compound, case, method, remark, "transition-state destabilisation relative to the clean surface, both energies referenced to the gas (positive = less stable) [eV]"
reaction Mo(PhEt)2* → Mo(cyclo[C(CHCH3)CHCHCHCHCH])(PhEt)* + H* on Mo(110) precovered with 1.1 PhEt per nm², "1.75 nm² cell, PhEt: ethylbenzene", RPBE//rev-vdW-DF2, -, 0.74
reaction Ru(tmm)(CO)3* → Ru(CO)3* + tmm* on Ru(0001) precovered with 7.5 NH per nm², "1.59 nm² cell, tmm: trimethylenemethane", r2SCAN+rVV10//rev-vdW-DF2, "the same calculation in rev-vdW-DF2 missed its lab check on clean surfaces' barriers; the barrier may be too high, as the path starts above the reactants' lowest state; DFT didn't follow the whole path; the clean surface's value is doubtful; it binds differently on the clean surface", 2.07
H2 dissociation (H2* → 2 H*) on Rh(111) with 1.3 preadsorbed Cp ligands per nm², supercell area of 1.57 nm², r2SCAN+rVV10//rev-vdW-DF2, the same calculation in rev-vdW-DF2 missed its lab check on clean surfaces' barriers; the slab's lower magnetic state isn't used; the clean surface's cell may differ in width, 0.05